DFT results

Formula; Space group; Functional; Work function [eV]
(001) tetragonal Ta-Ru-Hg compound Ta11Ru6Hg2 surface; P4/nmm; DFT-PBEsol; 4.5
(110) tetragonal Pr-Cu-Al compound PrCuAl3 surface; I4mm; DFT-r2SCAN; 3.9